{"formula": "Cu2HfP2", "sg": "P-3m1", "xc": "r2SCAN", "wavelength of the dip in reflectivity [nm]": 620, "reflectance at the dip [%]": 42}
{"formula": "CuSSe", "sg": "P2/m", "xc": "r2SCAN", "wavelength of the dip in reflectivity [nm]": 580, "reflectance at the dip [%]": 17}